{"compound": "cubic CaTe (100)/half-Heusler YPtSb (110) heterojunction", "method": "r2SCAN+rVV10 with HSE06 band edges", "valence-band offset (CaTe minus YPtSb) [eV]": -1.12, "conduction-band offset (CaTe minus YPtSb) [eV]": 0.259}